Task: estimate the r²SCAN result for a W substitutional on Ga in corundum-type gallium oxide (charge +3).
Answer: displacement of W from the lattice site 0.07 Å

Task: estimate the r²SCAN result for W on Al's site in AlSb (F-43m) (charge +1, 2 unpaired electrons).
Answer: displacement of W from the lattice site 0.01 Å